Computed values

Crystal & Symmetry & Case & Theory & Remark & Result \\
\hline
nickel silicide (NiSi$_{2}$) & Fm$\bar{3}$m & substrate-free layer, 1.79 nm thick, parallel to the (100) plane, 13 atomic layers, both faces Si-terminated & r2SCAN & - & electronic density of states at the Fermi energy, N(E$_{F}$) 0.300 states/(eV atom) \\
molybdenum silicide (MoSi$_{2}$) & I4/mmm & unsupported Ø 0.47 nm nanowire with [110] axial orientation, made, 6 atoms per repeat, as Mo2Si4 & r2SCAN & partly reconstructed from the ideal cut; magnetic here, unlike the bulk, perhaps spuriously; functionals differ widely on its moments; its moments gain little, and may vanish with more k-points & electronic density of states at the Fermi energy, N(E$_{F}$) 0.421 states/(eV atom) \\
amorphous Cu65N35 & - & melt-quenched & r2SCAN on PBEsol geometries & some light atoms bonded to each other; partly a metal with trapped N2 molecules; its elements have begun to separate, so it may depend on the cell's size; not fully relaxed; a learned potential made the glass & D(E$_{F}$) 0.19 states/(eV atom) \\
hafnium nitride (HfN) & Fm$\bar{3}$m & randomly distributed Si_Hf substitutional defects, 5.8 per 100 lattice sites, or 12% of the Hf sites & r2SCAN on PBEsol geometries & - & electronic density of states at the Fermi energy, N(E$_{F}$) 0.28 states/(eV atom) \\
tungsten nitride (W$_{2}$N) & I4$_{1}$/amd & randomly distributed Si_W substitutional defects, 3.1 per 100 lattice sites, or 5% of the W sites & PBEsol & many defects may have changed form on relaxing & electronic density of states at the Fermi energy, N(E$_{F}$) 0.48 states/(eV atom) \\
Rh & Fm-3m & free-standing 0.76 nm thick (100) film, 4 atomic layers & r2SCAN & magnetic here, unlike the bulk, perhaps spuriously; functionals differ widely on its moments & electronic density of states at the Fermi energy, N(E$_{F}$) 1.39 states/(eV atom) \\
CoSi & P213 & free-standing 1.24 nm thick (110) film, 24 atomic layers, both faces Si-terminated and cut 0.58 Å above the next Co/Si layer & RPBE on rescaled r2SCAN geometries & functionals differ widely on its moments & electronic density of states at the Fermi energy, N(E$_{F}$) 0.601 states/(eV atom) \\
titanium nitride (TiN) & Fm$\bar{3}$m & randomly distributed H_N substitutional defects, 5.8 per 100 lattice sites, or 12% of the N sites & LDA on PBEsol geometries & - & electronic density of states at the Fermi energy, N(E$_{F}$) 0.40 states/(eV atom) \\
tungsten silicide (WSi$_{2}$) & I4/mmm & randomly distributed C_Si substitutional defects, 5.8 per 100 lattice sites, or 9% of the Si sites & PBEsol & many defects may have changed form on relaxing; some light atoms bonded to each other & electronic density of states at the Fermi energy, N(E$_{F}$) 0.19 states/(eV atom) \\
Au & Fm$\bar{3}$m & unsupported Ø 0.56 nm nanowire with [111] axial orientation, made, 10 atoms per repeat & r2SCAN & partly reconstructed from the ideal cut & electronic density of states at the Fermi energy, N(E$_{F}$) 0.248 states/(eV atom) \\
IrAl & Pm-3m & randomly placed interstitial O atoms, 11.8 per 100 lattice sites & r2SCAN on PBEsol geometries & a cell changed shape, which a film might not allow; not fully relaxed & electronic density of states at the Fermi energy, N(E$_{F}$) 0.20 states/(eV atom) \\
Cu & Fm$\bar{3}$m & substrate-free layer, 0.21 nm thick, parallel to the (111) plane, 1 atomic layer & RPBE on rescaled r2SCAN geometries & - & electronic density of states at the Fermi energy, N(E$_{F}$) 0.285 states/(eV atom) \\
Ag & Fm$\bar{3}$m & substrate-free layer, 0.44 nm thick, parallel to the (110) plane, 3 atomic layers & RPBE on rescaled r2SCAN geometries & - & electronic density of states at the Fermi energy, N(E$_{F}$) 0.322 states/(eV atom) \\
Mo & Im$\bar{3}$m & randomly distributed Al_Mo substitutional defects, 6.0 per 100 lattice sites & PBEsol & - & electronic density of states at the Fermi energy, N(E$_{F}$) 0.55 states/(eV atom) \\
Ir & Fm$\bar{3}$m & unsupported Ø 1.69 nm nanowire with [110] axial orientation, made, 43 atoms per repeat & RPBE on rescaled r2SCAN geometries & - & electronic density of states at the Fermi energy, N(E$_{F}$) 1.33 states/(eV atom) \\
Rh-Al compound RhAl & Pm$\bar{3}$m & substrate-free layer, 0.84 nm thick, parallel to the (110) plane, 4 atomic layers & RPBE on rescaled r2SCAN geometries & - & electronic density of states at the Fermi energy, N(E$_{F}$) 0.459 states/(eV atom) \\